Calculated properties

HSE06-D3(BJ)//r²SCAN+rVV10 predicts that the reaction Hf(hfac)* + Hhfac(g) → Hf(hfac)2* + H* (on O) at a top Hf atom (originally bonded to 5 O) on bare a-HfO2 slab (1.19 nm² supercell) (remark: not checked against measurements; a state may be metastable; crowded by its periodic images; one patch of a glass that a learned potential made) has a reaction energy for uptake of the ligand of -1.19 eV.